Compound & Case & Method & Remark & Surface energy (mean of both faces, relative to the crystal and free HF and H2O at 0 K) [J/m²] & Energy relative to the bulk monoclinic (P21/c) phase and free HF and H2O at 0 K [meV per cation] & Energy change from the bare film (per O replaced by 2 F, taking up HF and giving off H2O, negative if favorable) [eV] & Magnitude of the difference between its faces' vacuum levels [eV] \\
\hline
vacuum-separated Hf₀.₅Zr₀.₅O₂ (101) slab containing 8 cation planes and constructed from the tetragonal structure (space group P42/nmc) & indexed on a 3.6 × 3.6 × 5.2 Å cell, Hf and Zr in alternate planes, with 4 × (O replaced by 2 F) on each face per 45 Å² cell & r2SCAN on r2SCAN+rVV10 geometries & not checked against measurements; it may have no barrier to the lower form; only metastable & -1.12 & -83.2 & -1.688 & 0.10 \\